Calculations on Mo2S3Se [P21/m] (+1.2% biaxial strain in the (001) plane) with GFN1-xTB (tight binding) (remark: doubtful: it relaxed to a cell whose proportions differ from the given one's by over 8%) yield a volume of 19 Å³ per atom. With MACE-MPA-0 (machine-learned potential), we obtain for MnPdCoNi5 [Pmm2] (remark: without LO-TO splitting) a top optical phonon of 241 cm⁻¹. With EAM (force field), we obtain for α-titanium ((0001) plane strained biaxially by -2.4%, remaining dimensions unchanged) (remark: without LO-TO splitting) a top optical phonon of 307 cm⁻¹. Calculations on SbVSe2Te2 [P2/m, No. 10] with r2SCAN yield a density of states within about 0.4 eV of the Fermi level of 0.399 states/eV per atom and a largest spin moment on one atom of 1.676 μB. Calculations on CuAu-type LiBi with SevenNet-0 (machine-learned potential) yield a volume of 24 Å³ per atom. With PET-MAD-S 1.6 (machine-learned potential), we obtain for InBNSb [Cm] a lowest optical phonon at the zone centre (negative if imaginary) of 22.20 cm⁻¹. With MACE-MPA-0 (machine-learned potential), we obtain for Sc6InSnC2 [Fm-3m] (-2% uniaxial strain along [110]) an energy relative to the unstrained cell of 4.870 meV/atom and a uniaxial stress, positive in tension of -4.261 GPa. Calculations on silicon dicarbide [P-3m1, No. 164] ((0001) in-plane biaxial strain of -1%) with non-SCC DFTB (tight binding) yield a volume of 9 Å³ per atom. Calculations on sodium indate [R-3m, No. 166] ((0001) in-plane biaxial strain of +0.8%) with revPBE+D3 yield a volume of 13 Å³ per atom. Calculations on Mg4CdHgO6 [P2/m, No. 10] with HSE06@PBE yield a theoretical band gap of 2.7 eV. With PBE, we obtain for Mn4Ni3Pd [Im-3m, No. 229] ((111) in-plane biaxial strain of +3%) a net moment of 0.0 μB per atom. Calculations on In2Sc4N3Sb3 [P3m1] with rVV10 yield a density of states within about 0.4 eV of the Fermi level of 0.458 states/eV per atom.